crystal, symmetry, case, functional, remark, result
tetragonal ordered Hf0.25Zr0.75O2, P-4m2, -, mBJ, doubtful, direction-averaged hole mass m_h (harmonic mean) 1.536 mₑ
NpRu2Si2, I4/mmm, -, MACE-MPA-0 (machine-learned potential), -, B_0 140 GPa
monoclinic Ni2Ag2TeO6, C2/m, -, hybrid DFT (HSE06), -, total magnetic moment per atom 0.36 Bohr magnetons per atom
ZnHfS3, R-3, at 6 GPa, DFT (r2SCAN), -, V/N 18.7 A^3/atom
monoclinic Ni2Co3Mo5, Cm, 10 GPa, hybrid DFT (HSE06), -, V/N 12.3 A^3/atom
rhombohedral Cu2Ir7Sr3, R-3m, 2.5 GPa, hybrid DFT (HSE06), doubtful, DOS near E_F (about ±0.4 eV) 0.544 states/eV per atom
orthorhombic Pb2NiIr2Ti3Si, Amm2, -, SevenNet-l3i5 (machine-learned potential), -, V/N 17.5 A^3/atom
monoclinic ordered Rb0.4Na0.6Br, C2/m, -, PET-OMat-S+D3(BJ) (machine-learned potential), -, B_0 17 GPa